Computed values

According to r2SCAN molecular dynamics, the recoil ejection of N from the surface of bare TiN(111), ending in Ti (9.892 eV primary knock-on atom N, 1.14 Å deeper than the outermost atom, 6 N–Ti bonds to the slab, directed along the normal toward vacuum, 0.93 nm² cell, 0 K, one simulation) has a rise of the N (at 38.97 fs) of 3.57 Å, a rise of the N (at 47.83 fs) of 4.01 Å, a rise of the N (at 61.23 fs) of 4.53 Å and a rise of the N (at 77.44 fs) of 5.06 Å.